Calculated properties

HgK$_{2}$F$_{5}$ [C2/c, No. 15] was studied in r2SCAN, where its hole mass (along c) equals 0.87 m_e. Ba2TeO5 [C2] was studied in r2SCAN, where its hole mass (at 3° from c) equals 1.5 m_e and its hole mass (at 3° from the normal to the bc plane) equals 11 m_e. Ag$_{2}$CaS$_{2}$ [P$\bar{3}$m1, No. 164] was studied in r2SCAN, where its hole mass (in the ab plane) equals 1.2 m_e and its hole mass (along c) equals 0.68 m_e. AuAsAt [P-1] was studied in r2SCAN+rVV10, where its hole mass (at 28° from [110]) equals 0.27 m_e, its hole mass (at 11° from [1−10]) equals 0.48 m_e and its hole mass (at 15° from c) equals 1.9 m_e. C$_{8}$H$_{4}$FN$_{3}$O$_{3}$ [P$\bar{1}$, No. 2] was studied in r2SCAN+rVV10, where its hole mass (at 11° from b) equals 1.3 m_e, its hole mass (at 15° from the normal to the bc plane) equals 3.5 m_e and its hole mass (at 11° from c) equals 5.6 m_e. Within r2SCAN+rVV10, C$_{10}$H$_{10}$Br$_{4}$Cl$_{2}$N$_{2}$O$_{2}$U [P$\bar{1}$, No. 2] is found to have a hole mass (at 12° from a) of 6.4 m_e, a hole mass (at 17° from [1−1−1]) of 19 m_e and a hole mass (at 17° from [01−1]) of 28 m_e. GdMnGe2O7 [Cmme] was studied in r2SCAN+U, where its hole mass (along c) equals 1.4 m_e, its hole mass (along b) equals 2.1 m_e and its hole mass (along a) equals 11 m_e. C$_{10}$H$_{12}$O$_{14}$Y$_{2}$ [P$\bar{1}$, No. 2] was studied in r2SCAN+rVV10, where its hole mass (at 10° from a) equals 2.6 m_e and its hole mass (at 14° from the normal to the ac plane) equals 7.4 m_e.